Computed values

Within PET-MAD-S 1.6 (machine-learned potential), Sb<sub>6</sub>Te<sub>3</sub>Se (Pm) (remark: doubtful) is found to have a Sb<sub>3</sub>Te<sub>2</sub>–Sb<sub>3</sub>Se<sub>2</sub> mixing energy (R-3m endmembers as reference) of 3.946 meV per atom.